Computed values

Task: estimate the r2SCAN result for As at the Se position (site 2 of 3) in trigonal Cs₂La₂SSe₃ (P3m1) (8.33% As doping).
Answer: net magnetic moment of the simulation cell (spin only) 1 μ_B and max. atomic spin moment ms 0.559 μ_B

Q: What does r2SCAN give for Sn at the Al position in sodalite-type Sr₄Al₆O₁₂S (1 out of 12)?
A: The net magnetic moment of the simulation cell (spin only) is 1 μ_B and the max. atomic spin moment ms is 0.125 μ_B.

Task: estimate the mBEEF result for a neutral Y-site vacancy (site 1 of 2) in monoclinic SrY₂Te₄ (P2/m) (28-atom supercell) (remark: doubtful).
Answer: net magnetic moment of the simulation cell (spin only) 1.006 μ_B and max. atomic spin moment ms 0.113 μ_B

Task: estimate the PBEsol+SOC result for Be substituting for B (site 2 of 2) in Ba5B4O10F2 (C2/c) (1 in 8).
Answer: net magnetic moment of the simulation cell (spin only) 1 μ_B, max. atomic spin moment ms 0.414 μ_B and magnitude of the largest atomic orbital magnetic moment 0.002 μ_B

Q: What does PBEsol give for Mg at the Tl position in orthorhombic TlGaO₂ (Ima2) (1 out of 8)?
A: The net magnetic moment of the simulation cell (spin only) is 1 μ_B and the max. atomic spin moment ms is 0.070 μ_B.

Q: What does PBEsol give for a neutral Sr-site vacancy in rhombohedral SrSnF₆ (R3̄) (32-atom supercell)?
A: The net magnetic moment of the simulation cell (spin only) is 2 μ_B and the max. atomic spin moment ms is 0.240 μ_B.

Q: What does HSE06 give for Cr substituting for Ta in HfZrTaS6 (P3m1) (1 in 4) (remark: doubtful)?
A: The net magnetic moment of the simulation cell (spin only) is 3.81 μ_B.

Task: estimate the PBEsol result for the neutral Cs self-interstitial in orthorhombic CsGaH₄ (Pnma) (48-atom supercell) (remark: doubtful).
Answer: net magnetic moment of the simulation cell (spin only) 0.250 μ_B and max. atomic spin moment ms 0.004 μ_B

Task: estimate the PBEsol result for Sb substituting for Se (4-fold site) in PbCd3Se2Te2 (Cm) (1 in 8) (remark: doubtful).
Answer: net magnetic moment of the simulation cell (spin only) 0.333 μ_B and max. atomic spin moment ms 0.061 μ_B

Q: What does PBEsol give for Sn at the As position in triclinic Ag₂AlAsS₄ (P1) (1 out of 4) (remark: doubtful: the moment doesn't fit the electron count, so bands are partly filled on this k-mesh)?
A: The net magnetic moment of the simulation cell (spin only) is 0.882 μ_B and the max. atomic spin moment ms is 0.138 μ_B.

Task: estimate the LDA result for Ru at the Hf position in 1T-HfS₂ (P3̄m1) (1 out of 9).
Answer: net magnetic moment of the simulation cell (spin only) 1.998 μ_B and max. atomic spin moment ms 0.997 μ_B

Q: What does r2SCAN give for Se at the S position in trigonal KCrS₂O₈ (P3̄) (1 out of 6)?
A: The net magnetic moment of the simulation cell (spin only) is 9 μ_B and the max. atomic spin moment ms is 2.560 μ_B.

Q: What does optB88-vdW give for P at the O position (site 2 of 4) in monoclinic MgZrTa₂O₈ (P2) (1 out of 16)?
A: The net magnetic moment of the simulation cell (spin only) is 1 μ_B and the max. atomic spin moment ms is 0.482 μ_B.

Task: estimate the mBEEF result for Bi at the Hf position in rhombohedral BaB₂HfO₆ (R3̄) (1 out of 4).
Answer: net magnetic moment of the simulation cell (spin only) 1 μ_B and max. atomic spin moment ms 0.220 μ_B

Q: What does PBEsol give for a neutral Zr-site vacancy in tetragonal CrTi₂ZrN₄ (P4/mmm) (32-atom supercell) (remark: doubtful)?
A: The net magnetic moment of the simulation cell (spin only) is 9.569 μ_B.

Q: What does vdW-DF-C09 give for Ca at the Nb position in ferroelectric LiNbO₃ (R3c) (1 out of 8)?
A: The net magnetic moment of the simulation cell (spin only) is 3 μ_B and the max. atomic spin moment ms is 0.682 μ_B.

Task: estimate the r2SCAN result for a neutral Zn-site vacancy (site 2 of 3) in triclinic Mg₂CdZn₃Te₆ (P1) (24-atom supercell) (remark: doubtful: the moment doesn't fit the electron count, so bands are partly filled on this k-mesh).
Answer: net magnetic moment of the simulation cell (spin only) 1.637 μ_B and max. atomic spin moment ms 0.260 μ_B

Q: What does r2SCAN give for Bi at the Te position (site 2 of 3) in monoclinic Cd₄HgSe₂Te₃ (Cm) (1 out of 9) (remark: doubtful: the moment doesn't fit the electron count, so bands are partly filled on this k-mesh)?
A: The net magnetic moment of the simulation cell (spin only) is 0.556 μ_B and the max. atomic spin moment ms is 0.111 μ_B.

Q: What does r2SCAN give for Pb at the In position in rhombohedral InGaAl₂O₆ (R3m) (1 out of 4) (remark: doubtful: the moment doesn't fit the electron count, so bands are partly filled on this k-mesh)?
A: The net magnetic moment of the simulation cell (spin only) is 0.875 μ_B and the max. atomic spin moment ms is 0.174 μ_B.

Task: estimate the r2SCAN result for Y substituting for W (6-fold site) in La2W2O9 (P-1) (1 in 4).
Answer: net magnetic moment of the simulation cell (spin only) 3 μ_B and max. atomic spin moment ms 0.687 μ_B

Q: What does LDA give for a neutral Fe antisite on the Sn site in cubic ZrRuFeSn (F4̄3m) (32-atom supercell) (remark: doubtful: the moment doesn't fit the electron count, so bands are partly filled on this k-mesh)?
A: The net magnetic moment of the simulation cell (spin only) is 4.228 μ_B and the max. atomic spin moment ms is 2.948 μ_B.

Task: estimate the PBEsol result for Sn at the Sb position (site 3 of 3) in trigonal In₂Al₄As₃Sb₃ (P3m1) (1 out of 12) (remark: doubtful: the moment doesn't fit the electron count, so bands are partly filled on this k-mesh).
Answer: net magnetic moment of the simulation cell (spin only) 0.579 μ_B and max. atomic spin moment ms 0.080 μ_B

Q: What does LDA give for Pd at the Ga position in beta-GaSe (P6₃/mmc) (1 out of 16) (remark: doubtful: the moment doesn't fit the electron count, so bands are partly filled on this k-mesh)?
A: The net magnetic moment of the simulation cell (spin only) is 0.530 μ_B and the max. atomic spin moment ms is 0.183 μ_B.

Task: estimate the PBEsol result for the neutral P self-interstitial in rhombohedral In₈PAs₃Sb₄ (R3m) (48-atom supercell) (remark: doubtful: the moment doesn't fit the electron count, so bands are partly filled on this k-mesh).
Answer: net magnetic moment of the simulation cell (spin only) 0.560 μ_B and max. atomic spin moment ms 0.138 μ_B